Calculated properties

DFT-LDA run on wurtzite-type AlN with lanthanum substituted on 8.33% of the cation sites, uniform switching path through layered-hexagonal, (0001) film, ε_biax = -3%, one quasirandom Al₄₄La₄N₄₈ cell (remark: not checked against measurements) finished: ferroelectric switching energy barrier = 581.5 meV per formula unit, energy of the switched state relative to the initial state, with the dopant sites unchanged = 0.2 meV per formula unit, half the switched polarization along c = 143.7 μC/cm²